formula & symmetry & method & unscreened free-carrier plasma energy ħω_p [eV] & unscreened plasma energy (minimum over polarisation directions) [eV] & lowest plasmon energy [eV] & solar-weighted absorptance of an optically thick sample [%] & visible light transmittance of a 10 nm film [%] & hyperbolic window width [eV] \\
\hline
Ni$_{6}$LaSi$_{4}$ & P-6m2, no. 187 & DFT-r2SCAN & 3.58 & 3.10 & 16.19 & 45 & 29 & 0.00 \\
Sn$_{2}$Au$_{2}$La & P2$_{1}$/m, no. 11 & DFT-r2SCAN & 3.86 & 3.55 & 11.84 & 41 & 21 & 0.00 \\